Crystal, Symmetry, Case, experiment, Functional, Result
c-boron nitride, -, biaxially strained by +2% in the (111) plane, "unstrained BN (cubic (borazon), F-43m): density = 3.45 g/cm³ (single crystal); unstrained BN (cubic (fcc), F-43m): a = 3.615 Å", PBEsol, lattice parameter along the a axis 3.652 angstrom; ρ_calc 3.385 g/cc; mean distance to the closest neighbouring atom 1.559 angstrom; distance from nitrogen to the closest atom in its first coordination shell 1.559 angstrom; maximum first-shell bond length around nitrogen 1.589 angstrom; strain perpendicular to the (111) plane -0.325 %
chalcopyrite copper gallium sulfide, No. 122, biaxially strained by -3.6% in the (110) plane, "unstrained CuGaS2 (chalcopyrite, I-42d): a = 5.36, c = 10.49 Å (298 K), density = 4.35 g/cm³", HSE06, lattice parameter along the a axis 5.343 angstrom; unit-cell parameter c 10.15 angstrom; ρ_calc 4.532 g/cc; mean distance to the closest neighbouring atom 2.260 angstrom; distance from sulfur to the closest atom in its first coordination shell 2.254 angstrom; maximum first-shell bond length around sulfur 2.303 angstrom
Ag3AsO4 (silver arsenate), No. 218, under 6 GPa, "Ag3AsO4 (H2_1, P-43n) at ambient pressure: a = 6.132 Å (90 K, diffraction); Ag3AsO4 (P-43n) at ambient pressure: density = 6.657 g/cm³ (298 K)", r²SCAN, lattice parameter along the a axis 6.026 angstrom; ρ_calc 7.021 g/cc; mean distance to the closest neighbouring atom 1.932 angstrom; distance from oxygen to the closest atom in its first coordination shell 1.702 angstrom; maximum first-shell bond length around oxygen 1.702 angstrom; relative volume change -5.691 %
GaAl4As2Sb3, I-4m2, -, -, HSE06, lattice parameter along the a axis 4.224 angstrom; unit-cell parameter c 29.87 angstrom; ρ_calc 4.317 g/cc; mean distance to the closest neighbouring atom 2.574 angstrom; distance from arsenic to the closest atom in its first coordination shell 2.505 angstrom; maximum first-shell bond length around arsenic 2.515 angstrom